Calculated properties

HSE12s predicts that 1T-vanadium ditelluride (-4.5% biaxial strain in the (0001) plane) has a calculated band gap E_g of 0.0 eV. OFR2 gives Nb5Ge [Cmmm, no. 65] a calculated band gap E_g of 0.0 eV. r²SCAN0 predicts that Cs2HfCl4Br2 [I4/mmm, no. 139] has a calculated band gap E_g of 6.0 eV. HSE06 hybrid DFT predicts that Ni2HfAs2 [P-3m1, no. 164] has a calculated band gap E_g of 0.0 eV. r²SCAN+SOC gives LiCuZn2 [Immm, no. 71] a calculated band gap E_g of 0.0 eV. HSE06 hybrid DFT predicts that Hf2VTiN4 [Pmm2, no. 25] has a calculated band gap E_g of 0.0 eV. HSE06 hybrid DFT gives In2TiF6 [C2/m] (+3% shear strain between [001] and [010]) a calculated band gap E_g of 2.2 eV. HSE06 hybrid DFT predicts that SrSn4S5 [Immm, no. 71] has a calculated band gap E_g of 0.5 eV. PBE0-1/3+SOC gives In3GaAl3As7 [R3m, no. 160] a calculated band gap E_g of 2.0 eV. HISS gives SrSi2-type barium disilicide (+2% biaxial strain in the (111) plane, other dimensions held) a calculated band gap E_g of 0.5 eV. When unstrained BaSi2 (phase not stated) is measured, the band gap is 1.3 eV (indirect, approximate). DFT (PBEsol) gives BeCu2 [I4/mmm, no. 139] a calculated band gap E_g of 0.0 eV. HSE06 hybrid DFT predicts that hexagonal lanthanum oxide has a calculated band gap E_g of 5.3 eV. As measured, it has a band gap of 6.0 eV (indirect, approximate).